Calculated properties

wurtzite aluminum nitride, hafnium substitutional on aluminum, charge 0, spin 1/2, about Cs symmetry, nucleus: Al with 4 N at 1.90 to 1.92 Å, 2.98 Å from the atom with the most spin, mean of 2 alike / DD-PBE0 on HSE06 geometries / ²⁷Al CQ: -1.78 MHz / spin-up minus spin-down electron count in the atom's Voronoi cell: 0.121 electrons
alpha-Al2O3 (R-3c), Y on Al's site next to interstitial O, charge +2, spin 1, about C1 symmetry, nucleus: Al with 6 O at 1.80 to 2.04 Å, 3.19 Å from the atom with the most spin / DD-PBE0 on HSE06 geometries / ²⁷Al CQ: -5.68 MHz / spin-up minus spin-down electron count in the atom's Voronoi cell: 0.011 electrons